Calculated properties

Task: estimate the DFT-HSE06 result for the vacancy–N complex (VY–NO) in cubic yttrium oxide (space group No. 206) (charge -1, spin 1/2, on the Y site with 6 O at a mean 2.28 Å, about C1 symmetry, nucleus: Y with 5 O at 2.14 to 2.29 Å, 3.48 Å from the atom with the most spin) (remark: this charge is never the stable one; the isotropic part lacks core polarization).
Answer: principal ⁸⁹Y hyperfine value (smallest in size) 0.02 MHz, principal ⁸⁹Y hyperfine value (middle in size) 0.04 MHz and principal ⁸⁹Y hyperfine value (largest in size) -0.86 MHz